1. Sr2Pt4AlSi3 (space group P-4m2): r2SCAN meta-GGA density of states at the Fermi energy including spin-orbit interaction 0.54 per eV per atom
2. NiCu4Au2 (space group I4/mmm): r2SCAN meta-GGA density of states at the Fermi energy including spin-orbit interaction 0.39 per eV per atom
3. MnAu2Zn (space group P4/mmm): r2SCAN meta-GGA density of states at the Fermi energy including spin-orbit interaction 0.28 per eV per atom
4. Pd3Au3Al (space group Cmmm): r2SCAN meta-GGA density of states at the Fermi energy including spin-orbit interaction 0.29 per eV per atom
5. Hf3Mn3Ge2Si (space group P-62m): r2SCAN meta-GGA density of states at the Fermi energy including spin-orbit interaction 0.37 per eV per atom
6. Rh2CuSb (space group I4/mmm): r2SCAN meta-GGA density of states at the Fermi energy including spin-orbit interaction 0.32 per eV per atom
7. Sr2Ni3Sn5 (space group Ibam): r2SCAN meta-GGA density of states at the Fermi energy including spin-orbit interaction 0.43 per eV per atom
8. Hf2TiNi2Pd2P4 (space group Pm): r2SCAN meta-GGA density of states at the Fermi energy including spin-orbit interaction 0.14 per eV per atom
9. Hf3Co2Rh (space group P4/mmm): r2SCAN meta-GGA density of states at the Fermi energy including spin-orbit interaction 0.54 per eV per atom, atomisation energy per atom including spin-orbit effects 6.01 eV per atom
10. Ag2Au7 (space group P-62m): r2SCAN meta-GGA density of states at the Fermi energy including spin-orbit interaction 0.26 per eV per atom
11. Rh5Ir3 (space group Pmm2): r2SCAN meta-GGA density of states at the Fermi energy including spin-orbit interaction 1.09 per eV per atom, atomisation energy per atom including spin-orbit effects 5.71 eV per atom
12. Ba2Au4Ge5 (space group Fmmm): r2SCAN meta-GGA density of states at the Fermi energy including spin-orbit interaction 0.50 per eV per atom
13. HfZr3 (space group Pmmn): r2SCAN meta-GGA density of states at the Fermi energy including spin-orbit interaction 0.74 per eV per atom, atomisation energy per atom including spin-orbit effects 5.69 eV per atom
14. Zr2Ir2In (space group P4/mbm): r2SCAN meta-GGA density of states at the Fermi energy including spin-orbit interaction 0.54 per eV per atom
15. Rh3Bi2S2 (space group R-3m): r2SCAN meta-GGA density of states at the Fermi energy including spin-orbit interaction 0.52 per eV per atom
16. La2Rh4Sb3Te (space group P-4m2): r2SCAN meta-GGA density of states at the Fermi energy including spin-orbit interaction 0.66 per eV per atom
17. Zr2WRu5B2 (space group P4/mbm): r2SCAN meta-GGA density of states at the Fermi energy including spin-orbit interaction 0.22 per eV per atom, atomisation energy per atom including spin-orbit effects 6.79 eV per atom
18. AuCu3-type PuPb3: r2SCAN meta-GGA density of states at the Fermi energy including spin-orbit interaction 1.03 per eV per atom
19. La2AuSi (space group Amm2): r2SCAN meta-GGA density of states at the Fermi energy including spin-orbit interaction 0.82 per eV per atom
20. SnTaTe2 (space group P63/mmc): r2SCAN+rVV10 density of states at the Fermi energy including spin-orbit interaction 0.39 per eV per atom
21. WIr (space group P4/mmm): r2SCAN meta-GGA density of states at the Fermi energy including spin-orbit interaction 0.42 per eV per atom, atomisation energy per atom including spin-orbit effects 7.28 eV per atom
22. La3YBi4 (space group Cmmm): r2SCAN+rVV10 density of states at the Fermi energy including spin-orbit interaction 0.14 per eV per atom
23. Ba6Sb2NSe (space group P21/c): r2SCAN+rVV10 density of states at the Fermi energy including spin-orbit interaction 0.38 per eV per atom
24. HfTaSi (space group I4/mmm): r2SCAN meta-GGA density of states at the Fermi energy including spin-orbit interaction 0.40 per eV per atom, atomisation energy per atom including spin-orbit effects 6.77 eV per atom